Computed values

## Au8CuIn2 [Immm], (001) surface, 11.8 Å film
HISS results
electronic density of states near the Fermi level (within about 0.2 eV): 0.302 states/eV per atom

## VSn2TaTe7Se [Pm]
PET-OMat-S (machine-learned potential) results
remark: doubtful: it includes the strain energy of another functional's geometry
enthalpy of formation: -0.23 eV/atom

## Sn$_{2}$OF$_{5}$ [C2/m, monoclinic], germanium replacing tin (site 1 of 3), 25% Ge
revTPSS results
calculated widest band gap in the vicinity of the Fermi level: 2.477 eV
calculated E$_{gap}$ (HOMO-LUMO): 2.477 eV

## fergusonite YNbO4 [C2/c], Si substituting for Nb, 1 in 4
MACE-MPA-0+D3(BJ) (machine-learned potential) results
energy of substitution: 1.60 eV

## Pb$_{8}$S$_{3}$Se$_{4}$Te [P4/mmm, tetragonal], bromine replacing selenium (site 2 of 2), 1 in 8
MS1 results
remark: doubtful
net spin magnetisation per cell: 0.276 μ_B
largest single-site spin moment (m$_{max}$): 0.036 μ_B

## La$_{2}$Pt$_{6}$Zn, (0001) surface slab, about 12 Å thick (on the ordered crystal's own axes)
vdW-DF-cx results
remark: doubtful
work function Φ: 4.96 eV

## PdAuIn$_{2}$, (110) surface slab, about 12 Å thick
HISS results
remark: doubtful
electronic density of states near the Fermi level (within about 0.2 eV): 0.241 states/eV per atom

## 1T-Li$_{2}$NiO$_{2}$
WC results
total magnetic moment per atom: 0.40 μ_B/atom